At the r2SCAN+rVV10 level, Sc7AlN8 (Cmmm) shows a hole mass (harmonic mean over directions) of 0.357 m_e. At the TASK level, PbHg3S4 (I-42m) shows a hole mass (harmonic mean over directions) of 1.345 m_e. According to DFT (r2SCAN), AlGa₅As₆ (C222) has a hole mass (harmonic mean over directions) of 0.146 m_e. According to DFT-PBEsol, ZrCdAg₂Te₄ (I4̄2m) has a hole mass (harmonic mean over directions) of 0.783 m_e, a shear modulus (Hill average) of 7.02 GPa, a Young's modulus (Hill average) of 20.03 GPa, an elastic constant C11 of 53.38 GPa and an elastic constant C12 of 45.14 GPa. According to DFT (r2SCAN), pentalithium gallate (Li₅GaO₄) (P2/m) (remark: doubtful) has a hole mass (harmonic mean over directions) of 1.527 m_e. At the rev-vdW-DF2 level, MgBa₂S₂Cl₂ (I4/mmm) shows a hole mass (harmonic mean over directions) of 0.772 m_e. According to DFT (r2SCAN), ordered K₀.₅Na₀.₅Mg₀.₇₅Zn₀.₂₅P (Fmm2) (remark: doubtful) has a hole mass (harmonic mean over directions) of 0.741 m_e. According to rVV10, W2SeSTe2 (Pm) has a hole mass (harmonic mean over directions) of 0.802 m_e, a shear modulus (Hill average) of 29.69 GPa, a Young's modulus (Hill average) of 73.47 GPa, a highest zone-centre vibration of the computed cell of 353.3 cm⁻¹, an energy of mixing from WSTe and WSeTe in the R3m structure of -2.752 meV/atom and a Poisson's ratio (Hill average) of 0.237. According to DFT (r2SCAN), Sn₂NaAgI₆ (R3) has a hole mass (harmonic mean over directions) of 0.370 m_e. According to r2SCAN+D3(BJ), ordered In₀.₅Ga₀.₅Se₀.₅S₀.₂₅Te₀.₂₅ (Cm) has a hole mass (harmonic mean over directions) of 0.311 m_e, a highest zone-centre vibration of the computed cell of 298.6 cm⁻¹ and an energy of mixing from In2Ga2Se3Te and In2Ga2S3Te in the Cm structure of 10.33 meV/atom. According to DFT-PBEsol, BeMg2CdTe4 (P-42m) has a hole mass (harmonic mean over directions) of 0.349 m_e, a shear modulus (Hill average) of 16.21 GPa, a Young's modulus (Hill average) of 43.12 GPa, a highest zone-centre vibration of the computed cell of 412.9 cm⁻¹, an energy of mixing from BeCd3Te4 and BeMg3Te4 in the P-43m structure of -0.232 meV/atom and a Poisson's ratio (Hill average) of 0.330. According to DFT-PBEsol, ordered Cd₀.₄Hg₀.₄Zn₀.₂S (I4̄m2) has a hole mass (harmonic mean over directions) of 0.157 m_e, a shear modulus (Hill average) of 19.04 GPa, a Young's modulus (Hill average) of 51.96 GPa, an elastic constant C11 of 95.15 GPa and an elastic constant C12 of 38.81 GPa.